DFT results

rev-vdW-DF2 gives Cl-precovered Ir(111) (7.8 Cl per nm²) with adsorbed HCO (cell cross-section 1.03 nm^2) (remark: this method missed its lab check on clean surfaces; the layer rearranges into a higher form than its reference, and a lower one may exist; the search may have missed a lower arrangement of the layer) a reaction energy to form it from the gases CH<sub>4</sub>, H<sub>2</sub>O and H<sub>2</sub> of 1.88 eV and a shift in adsorption energy vs. the clean surface (positive if weaker) of 0.74 eV. r2SCAN gives an In atom (with a share of the trapped electrons; neighbours O at 2.17, 2.28, 2.29 and 2.44 Å; H at 2.02 Å; nearest metal In at 2.80 Å; 2.02 Å from the defect) at an O vacancy with one H 3.6 Å away (charge -1; as H on metal; the missing O was bonded to 2 In and 2 Zn; the metals nearest to the vacant site are In at 1.8 Å, In at 2.1 Å, Zn at 2.3 Å, Zn at 2.4 Å and In at 3.5 Å) in amorphous mixed oxide of indium, gallium and zinc in the atomic proportions 1:1:4 (remark: such values missed their lab check, which had only other elements; a learned potential made the glass; it may ionize in a larger cell; metals trap two of the electrons, and in HSE06 such forms are almost never as stable as charge +1) a ¹¹⁵In C_Q of -175 MHz and an electric-field-gradient (EFG) asymmetry η of 0.75. HSE06 ΔSCF on r2SCAN+rVV10 geometries predicts that an O atom (bonded to C) of intact adsorbed CO on pristine anatase TiO<sub>2</sub>(101) (coverage 0.86 × 10¹⁴ cm⁻²) (remark: not checked against measurements; less sure, as electrons probably drifted into a level that the hole pulls down) has an O 1s binding energy shift relative to O bonded to C in gas-phase CO of -1.07 eV. rev-vdW-DF2 predicts that Ru(Me-amd)(CO)2 adsorbed on Ru(10-15) precovered with 17.7 Si per nm² (1.69 nm² cell, Me-amd: N,N'-dimethylacetamidinate) (remark: the surface itself rearranges; the layer rearranges into a lower form than its reference; the layer is metastable) has a length of the Ru–C bond in the adsorbed state of 1.91 Å and a length of the C–O bond in the adsorbed state of 1.16 Å.